{"formula": "Pd3AgCu2", "sg": "P-3m1", "case": "+3.6% shear strain between [11-20] and [0001]", "xc": "PET-OMat-S (machine-learned potential)", "lowest zone-centre optic mode frequency (negative when imaginary) [cm^-1]": 41.68}
{"formula": "monoclinic Sc6Tl2InS3 (scandium thallium indium sulfide)", "sg": "C2/m", "xc": "MACE-MPA-0 (machine-learned potential)", "remark": "without LO-TO splitting", "maximum zone-center phonon frequency (no LO-TO splitting) [cm^-1]": 332}
{"formula": "CoPS", "sg": "P213", "xc": "PBEsol+U", "average ε∞": 17.28, "mean long-wavelength refractive index": 4.157, "birefringence (ne − no)": 0.000}
{"formula": "orthorhombic BaCaLa2O5 (barium calcium lanthanum oxide)", "sg": "Immm", "xc": "MACE-MPA-0 (machine-learned potential)", "lowest zone-centre optic mode frequency (negative when imaginary) [cm^-1]": -133.7}
{"formula": "tetragonal Mg2Pb2SeTe3", "sg": "P-4m2", "xc": "HSE06 hybrid DFT", "theoretical direct band gap [eV]": 1.836}
{"formula": "SrHfPd2", "sg": "P4/mmm", "xc": "r2SCAN+rVV10", "volume per atom [Å³/atom]": 21.3}
{"formula": "trigonal Ti2C", "sg": "R-3m", "xc": "DFT (PBEsol)", "Debye temperature ΘD from the average sound velocity [K]": 590.0}
{"formula": "orthorhombic intermetallic V2TaSn", "sg": "Cmcm", "case": "biaxially strained by -1.5% in the (001) plane", "xc": "HSE06 hybrid DFT", "remark": "without LO-TO splitting", "maximum zone-center phonon frequency (no LO-TO splitting) [cm^-1]": 306}
{"formula": "cubic BaSrRhNiO6", "sg": "F-43m", "xc": "rMGGAC", "theoretical VBM–CBM gap [eV]": 0.00}
{"formula": "rhombohedral CsInS2 (cesium indium sulfide)", "sg": "R-3m", "xc": "PET-MAD-S 1.6 (machine-learned potential)", "remark": "without LO-TO splitting", "maximum zone-center phonon frequency (no LO-TO splitting) [cm^-1]": 279}
{"formula": "triclinic CuNbVO6 (copper niobium vanadium oxide)", "sg": "P1", "xc": "DFT (PBEsol)", "remark": "doubtful: the cell and its end members may not have kept one structure", "mixing energy relative to CuV2O6 and CuNb2O6 in the P-1 structure [meV atom⁻¹]": 33.18}
{"formula": "tetragonal AlGaTe5 (aluminum gallium telluride)", "sg": "I-4", "xc": "r2SCAN meta-GGA", "CBM effective mass [m_0]": 0.43}